{"formula": "In3Te4", "sg": "R-3m", "case": "+1.6% uniaxial strain along [1-100]", "xc": "SOGGA11", "calculated band gap [eV]": 0.00}
{"formula": "Al4AsGa2P5", "sg": "P3m1", "xc": "DD-RSH-CAM", "calculated band gap [eV]": 2.08}